trigonal ordered Hf0.5Ti1.5C [P-3m1], neutral V_{C} (next to 2 Hf and 4 Ti), 36-atom supercell; PBEsol; density of states N(E) averaged over approximately EF ± 0.4 eV 0.864 states/eV per atom
Sr4In2Ga [R-3m], (10-11) surface, 14.3 Å film; HSE06; work function φ 2.83 eV